O vacancy near the interface of SiO₂ on polar Al₀.₂₅Ga₀.₇₅N surfaces, 1.0 Å into amorphous SiO₂ from interface 1 (metal-polar Al₀.₂₅Ga₀.₇₅N(0001)/SiO₂)
functional: r²SCAN
remark: one site in one model; a metastable level in HSE06; the same calculation in HSE06 missed its lab check
ε(+1/0) − E_VBM, Al₀.₂₅Ga₀.₇₅N: 1.37 eV

N_O near the Al₂O₃/Al₀.₂₅Ga₀.₇₅N(0001) interface, Al₂O₃/Al₀.₂₅Ga₀.₇₅N interface #2 (N-polar, (0001̄)), 4.5 Å on the amorphous Al₂O₃ side, bonded to 3 Al
functional: HISS
remark: one site in one model; the same calculation in HSE06 missed its lab check
ε(+1/0) − E_VBM, Al₀.₂₅Ga₀.₇₅N: 1.76 eV
ε(0/-1) − E_VBM, Al₀.₂₅Ga₀.₇₅N: 2.41 eV

an N vacancy with added F near the interface of Si3N4 on the polar faces of Al0.25Ga0.75N, 3.9 Å into the Al0.25Ga0.75N from interface 1, the metal face, (0001), of Al0.25Ga0.75N against Si3N4
functional: r²SCAN
remark: one site in one model; the same calculation in HSE06 missed its lab check
ε(+2/0) − E_VBM, Al₀.₂₅Ga₀.₇₅N: 2.07 eV